DFT results

## Hg2Te2Se3S (Cm, monoclinic), +1.5% biaxial strain in (001), no Poisson relaxation
rVV10 results
remark: without LO-TO splitting
maximum zone-center phonon frequency (no LO-TO splitting): 270 cm-1

## HfPt3S8 (P-3m1, trigonal)
r2SCAN+D3(BJ) results
computed smallest valence-to-conduction band gap at the same k-point: 1.240 eV

## WNi3 (P63/mmc)
optPBE-vdW results
density of states within about 0.2 eV of the Fermi energy: 1.026 states/eV per atom
relative energy vs. the I4/mmm polymorph: 44.59 meV/atom

## CaF2 (Fm-3m, cubic), -0.75% [110] uniaxial strain
HSE06 results
computed smallest valence-to-conduction band gap at the same k-point: 9.721 eV
experiment: unstrained CaF2 (fluorite, Fm-3m): smallest direct gap = 11.7 eV (single crystal, Γ15-Γ1 interband transition, above exciton peak, reflection spectra)

## WRuIrCu (Pmmm, orthorhombic)
HSE06 results
ΔHf: 0.06 eV atom⁻¹

## ScCoFeGe2 (I-4m2, tetragonal)
MACE-MPA-0 (machine-learned potential) results
min. optical phonon freq. at Γ (imag. as negative): 107.3 cm-1

## NbPd4 (I4/m, tetragonal)
PBEsol results
B0: 218 GPa

## Sc2InAlN4 (Cmmm, orthorhombic), (100) in-plane biaxial strain of -2%
SevenNet-0 (machine-learned potential) results
mean atomic volume: 10.8 Å^3/atom

## La2S2Te (Immm, orthorhombic)
DD-r2SCANH results
computed band-gap energy: 3.28 eV

## Sc2Sb2S3Te3 (R-3m)
r2SCAN+D3(BJ) results
ΔHf: -1.09 eV atom⁻¹

## Cd3Mg2SeTe4 (I-4m2, tetragonal), pressure: 2 GPa
r2SCAN results
remark: without LO-TO splitting
maximum zone-center phonon frequency (no LO-TO splitting): 282 cm-1

## SnSi2Ge (Cm, monoclinic)
r2SCAN results
mean separation ⟨d⟩ between silicon and its 4 closest neighbors: 2.461 Å
mean separation ⟨d⟩ between tin and its 4 closest neighbors: 2.600 Å